We ran SevenNet-l3i5 (machine-learned potential) on D022 VPd3 (I4/mmm, #139) (shear strain of +3% between the [100] and [001] directions) and found that its lowest Γ-point phonon frequency excluding acoustic modes (imaginary reported as negative) is 112.1 cm⁻¹.
We ran GGA-PBEsol on monoclinic Cr3Mo2WB6 (C2, #5) (using the Ta3Mo2WB6 cell parameters) and found that its lowest Γ-point phonon frequency excluding acoustic modes (imaginary reported as negative) is 133.3 cm⁻¹.
We ran GGA-PBEsol on orthorhombic MgHf2O5 (Cmcm, #63) and found that its lowest Γ-point phonon frequency excluding acoustic modes (imaginary reported as negative) is 65.42 cm⁻¹, its orientationally averaged electronic relative permittivity εr,∞ is 3.832, its direction-averaged lattice contribution to the thermal conductivity at 300 K is 10.27 W/m-K, its κl,avg (300 K, no isotope scattering) is 10.31 W/m-K and its static refractive index n(0) averaged over directions is 1.958.
When tetragonal RhAu2Zn3 (P4/mmm, #123) is calculated with MACE-MPA-0 (machine-learned potential), the lowest Γ-point phonon frequency excluding acoustic modes (imaginary reported as negative) is 49.10 cm⁻¹.
When hexagonal TiAg3 (P63/mmc, #194) (biaxial ε∥ = -1%, (0001) plane) is calculated with MACE-MPA-0 (machine-learned potential), the lowest Γ-point phonon frequency excluding acoustic modes (imaginary reported as negative) is 68.26 cm⁻¹.
When cubic CuZnIn (F-43m, #216) (using the PtZnIn cell parameters) is calculated with SG4, the lowest Γ-point phonon frequency excluding acoustic modes (imaginary reported as negative) is 105.4 cm⁻¹.
When monoclinic LiC2O2 (C2/m, #12) (biaxial ε∥ = -1%, (010) plane) is calculated with HISS, the lowest Γ-point phonon frequency excluding acoustic modes (imaginary reported as negative) is 90.24 cm⁻¹.
When tetragonal MgLi2SnTe4 (I-4, #82) is calculated with WC, the lowest Γ-point phonon frequency excluding acoustic modes (imaginary reported as negative) is 36.48 cm⁻¹.